Simulation summary

We ran transition-state theory on rev-vdW-DF2//r2SCAN+rVV10 (no better than guessing on published processes) on the initial uptake of MoCl5 after the inhibitor C6H6 (100 Pa; a full layer wherever it stays) on clean molybdenum (110) versus OH-terminated amorphous SiO2 (4.1 OH/nm²) (precursor gas at 10 Pa) (remark: this method missed its lab check on sticking probabilities; first steps on ideal surfaces, not a film's selectivity; one patch of a glass that a learned potential made; the slab has a lower form; this approach missed its lab check on selectivity; uptake on Mo(110) may be too high; uptake on SiO2 may be too low) and found that its log10 of the uptake rate on Mo(110) over that on SiO2 (250 °C) is 2.0, its log10 of the uptake rate on Mo(110) over that on SiO2 (400 °C) is 2.5 and its log10 of the uptake rate on Mo(110) over that on SiO2 (550 °C) is 2.6.